Calculated properties

r²SCAN+U+rVV10 run on YMoO₃ (yttrium molybdenum oxide) (Pnma) finished: maximum local moment m_max = 1.66 μB, volume magnetization μ0M = 0.00 T, energetic preference for ferromagnetism over the lowest-lying alternative ordering = -64 meV per magnetic atom
r2SCAN meta-GGA run on TiRhZn (P-3m1) finished: calculated density = 8.29 g/cc, decomposition energy (negative if stable) = 25 meV per atom, E_coh = 4.49 eV per atom, density of states at the Fermi energy = 0.46 per eV per atom